{"formula": "Fe2 Pd9 Sn1", "sg": "P4/mmm, No. 123", "xc": "r2SCAN", "ρλ along the worst axis [×10⁻¹⁶ Ω m²]": 18.8, "degree of transport spin polarisation [%]": 62}
{"formula": "K3 Na1 Np2 O6", "sg": "C2/c, No. 15", "xc": "HSE06", "theoretical direct band gap [eV]": 3.37}
{"formula": "Ta11Nb5", "sg": "Pm", "xc": "r2SCAN", "modulus of elasticity in shear [GPa]": 55.4, "Young modulus [GPa]": 152, "ν": 0.37, "D_calc [g cm⁻³]": 14.1, "bulk modulus B [GPa]": 195, "universal elastic anisotropy (A_U)": 0.00}
{"formula": "C2 Na2 O6 Rb1", "sg": "C2/m, No. 12", "xc": "r2SCAN", "volume [Å^3/atom]": 14.8}